Computed values

r²SCAN+rVV10 run on AlLaSr2O5 in Ima2, no. 46 finished: magnetic moment = 0.00 Bohr magnetons per atom
r²SCANh run on Al6InAg24GdF48 in P-1, no. 2 (remark: the magnetic order is undecided) finished: magnetic moment = 0.09 Bohr magnetons per atom
DFT (r2SCAN) run on Ni2Na2N in P4/mmm, no. 123 (remark: the magnetic order is undecided) finished: magnetic moment = 0.00 Bohr magnetons per atom
DFT (r2SCAN) run on PbHfB2O6 in R-3, no. 148 finished: magnetic moment = 0.00 Bohr magnetons per atom
r²SCANh run on Zn14AgTlS16 in Cm, no. 8 finished: magnetic moment = 0.00 Bohr magnetons per atom
r²SCAN+rVV10 run on CsK2Sc9Te12 in P-3m1 finished: magnetic moment = 0.00 Bohr magnetons per atom
hybrid DFT (HSE06) run on Nb2MgO6 in C2/c, no. 15 finished: magnetic moment = 0.00 Bohr magnetons per atom
hybrid DFT (HSE06) run on Al2Ge3O9 in P2/m, no. 10 finished: magnetic moment = 0.00 Bohr magnetons per atom